Simulation summary

CoAgAl2(110) surface (P4/mmm, No. 123), 6.1 Å thick film by DFT (LDA) (remark: doubtful: it includes the strain energy of another functional's geometry) → specific surface energy 1.9 J m-2
TiHfCN (R3m, No. 160), neutral point defect N_C, 28 atoms per supercell by rev-vdW-DF2 → N(E) within ~0.4 eV of EF 0.312 states/eV per atom
C54 TiGe2(010) surface, 10.8 Å thick film by PET-OMAD-S (machine-learned potential) → specific surface energy 1.6 J m-2
Ca2CuO2Cl2(100) surface (I4/mmm, No. 139), 9.6 Å thick film by DFT-PBE → N(E) within ~0.2 eV of EF 0.226 states/eV per atom